a supported Al_2 cluster on a single layer of WS$_{2}$ (lowest-energy structure found, unreacted with the surface) was studied in HSE06+D3(BJ)//r2SCAN+rVV10 (remark: the same calculation in r2SCAN+rVV10 missed its lab check), where its E$_{b}$/n relative to isolated gas-phase atoms (positive = bound) equals 1.59 eV. Within binary-encounter-Bethe (BEB) theory on G0W0 levels//ωB97X-D3(BJ), gaseous SnH3(OH) (name: trihydrido(hydroxo)tin) (remark: not checked against measurements) is found to have an electron energy at the peak of the ionisation cross section of 70 eV. Within harmonic transition-state theory on optB88-vdW//rev-vdW-DF2, H$_{2}$O* dissociation into OH* + H* on the Ru(0001) surface at an acac coverage of 2.5 nm⁻² (1.59 nm² cell, acac: acetylacetonate) (remark: the same calculation in rev-vdW-DF2 missed its lab check on clean surfaces' barriers; any barrier to entering the layer is left out) is found to have a base-10 logarithm of the reaction probability per incident gas molecule at 300 °C, if not blocked by the layer of -2.5. Within HSE06 ΔSCF on r2SCAN geometries, an O atom (neighbours Ga at 1.89 Å (which has 4 O), Zn at 2.03 Å (4 O), In at 2.23 Å (5 O), In at 2.39 Å (6 O)) in a-InGaZnO (In:Ga:Zn = 3:1:1) (non-defective cell, melt-quench realization 5) (remark: not checked against measurements; a learned potential made the glass) is found to have an E$_{B}$(O 1s) − ⟨E$_{B}$(O 1s, defect-free film)⟩ of 0.11 eV. one Cd atom on free-standing monolayer 1H-MoSe2 with one Se vacancy in the upper face was studied in r2SCAN+rVV10 (remark: this method missed its lab check), where its depth of the deepest binding site below the free-atom energy (positive if bound) equals 1.00 eV, its energy at the penetration transition state, referenced to the free atom equals 3.89 eV, its most favourable site energy per Cd atom relative to bulk Cd equals 0.32 eV, its energy relative to bulk Cd at the transition state for passing through equals 5.22 eV, its most favorable site energy, adatom on the perfect sheet as reference equals -0.76 eV and its E$_{TS}$ for penetration vs. adatom on the pristine sheet equals 4.13 eV. Within r²SCAN, the (V_O + H) complex near the SiO$_{2}$/Si$_{0.5}$Ge$_{0.5}$(001) interface with Si$_{0.5}$Ge$_{0.5}$ coherently strained to Si (Si$_{0.5}$Ge$_{0.5}$ side of interface 1, d = 0.3 Å) (remark: one site in one model; the same calculation in HSE06 missed its lab check) is found to have a thermodynamic charge transition level ε(+1/0) referenced to the Si$_{0.5}$Ge$_{0.5}$ valence band maximum of 0.12 eV and a thermodynamic charge transition level ε(0/-1) referenced to the Si$_{0.5}$Ge$_{0.5}$ valence band maximum of 0.18 eV. outward diffusion of B at the Al-terminated Al3Ti(110) surface (1.4 B atoms/nm², from its most stable site 2.15 to 5 Å deep to that up to 2.15 Å deep) was studied in BEEF-vdW + harmonic transition-state theory on rescaled rev-vdW-DF2 geometries and vibrations (remark: not checked against measurements), where its log10 k (k in s⁻¹) at 200 °C equals 0.7, its log10 k (k in s⁻¹) at 300 °C equals 2.8 and its log10 k (k in s⁻¹) at 400 °C equals 4.3. The ligand transfer F* + TiCl4 → Cl* + TiFCl3, which hands Cl to a top Zr atom (originally bonded to 6 F) on β-ZrF$_{4}$ ($\bar{1}$11) surface (simulation cell with a 1.80 nm² cross-section parallel to the surface) was studied in HSE06-D3(BJ)//r2SCAN+rVV10 (remark: r2SCAN+rVV10 missed its lab check on barriers; a higher saddle may lie on the way), where its barrier height measured from the adsorbed state equals 0.32 eV, its energy of the transition state relative to the isolated reactants equals -0.29 eV, its E$_{TS}$ − E$_{products}$(ads) equals 0.35 eV and its overall barrier including desorption (largest rise from any state to a later one) equals 0.70 eV.